Calculated properties

Mo (110), bare, full inhibitor layer of trimethoxy(phenyl)silane (bound by SiPh(OMe)3 → SiC9H13O3* + ½ H2), 1.54 nm² cell, 1.3 molecules per nm² | rev-vdW-DF2//r2SCAN+rVV10 (remark: r2SCAN+rVV10 missed its lab check on layers' densities and losses) | total reaction energy of the layer divided by its number of molecules: -3.73 eV | reaction energy for returning the most weakly bound molecule to the layer: -3.57 eV